m-HfO2, arsenic-on-oxygen substitution, charge 0, spin 1/2, on the O site with 3 Hf at a mean 2.08 Å, about C1 symmetry, nucleus: O with 3 Hf at 2.02 to 2.27 Å, 2.64 Å from the atom with the most spin / DD-PBE0 on HSE06 geometries (remark: this charge is never the stable one) / isotropic hyperfine parameter a for ¹⁷O -19.3 MHz / anisotropic part b of the ¹⁷O hyperfine interaction (A∥ = a_iso + 2b) -11.1 MHz / oxygen-17 quadrupole coupling constant (QCC) 0.76 MHz / ∫(ρ↑ − ρ↓) dV over the atom's Voronoi cell 0.071 electrons
monoclinic ZrO2, nitrogen-on-oxygen substitution complexed with hydrogen at an interstitial site, charge +1, spin 1/2, on the O site with 3 Zr at a mean 2.09 Å, about C1 symmetry, nucleus: O with 3 Zr at 2.05 to 2.20 Å, 2.64 Å from the atom with the most spin / DD-PBE0 on HSE06 geometries (remark: this charge is never the stable one) / isotropic hyperfine parameter a for ¹⁷O -17.5 MHz / anisotropic part b of the ¹⁷O hyperfine interaction (A∥ = a_iso + 2b) -11.1 MHz / ∫(ρ↑ − ρ↓) dV over the atom's Voronoi cell 0.066 electrons
α-quartz SiO2 (P3221), As on Si's site next to B on Si's site, charge -1, spin 1/2, about C1 symmetry, nucleus: O with 1 Si at 1.61 Å and 1 As at 1.75 Å, 1.75 Å from the atom with the most spin / HSE06 (remark: this charge is never the stable one) / isotropic hyperfine parameter a for ¹⁷O -24.1 MHz / anisotropic part b of the ¹⁷O hyperfine interaction (A∥ = a_iso + 2b) -7.22 MHz / oxygen-17 quadrupole coupling constant (QCC) -7.60 MHz / electric field gradient asymmetry parameter 0.45 / ∫(ρ↑ − ρ↓) dV over the atom's Voronoi cell 0.039 electrons / s contribution to the site's PAW-sphere spin magnetisation 0.003 electrons
hafnon (HfSiO4), silicon vacancy defect, charge -2, spin 1, about C2 symmetry, nucleus: O with 1 Si at 1.62 Å and 2 Hf at 2.25 to 2.27 Å, 2.22 Å from the atom with the most spin, mean of 2 alike / PBEsol on HSE06 geometries (remark: this charge is never the stable one) / isotropic hyperfine parameter a for ¹⁷O -34.7 MHz / anisotropic part b of the ¹⁷O hyperfine interaction (A∥ = a_iso + 2b) -8.19 MHz / oxygen-17 quadrupole coupling constant (QCC) -3.97 MHz / ∫(ρ↑ − ρ↓) dV over the atom's Voronoi cell 0.104 electrons